First-principles data

| compound | space group | theory | result |
|---|---|---|---|
| SrMgNi2In4 | Amm2 | DFT-r2SCAN | Sr-4d N(E$_F$) per eV per Sr atom 0.31; Ni-3d N(E$_F$) per eV per Ni atom 0.44; In-5s N(E$_F$) per eV per In atom 0.045; In-5p N(E$_F$) per eV per In atom 0.35 |
| Zr$_3$Ru$_3$Ge$_2$B | P$\bar{6}$2m, No. 189 | DFT-r2SCAN | Zr-4d N(E$_F$) per eV per Zr atom 0.26; Ru-4d N(E$_F$) per eV per Ru atom 0.65; Ge-4s N(E$_F$) per eV per Ge atom 0.013; Ge-4p N(E$_F$) per eV per Ge atom 0.057; B-2p N(E$_F$) per eV per B atom 0.099 |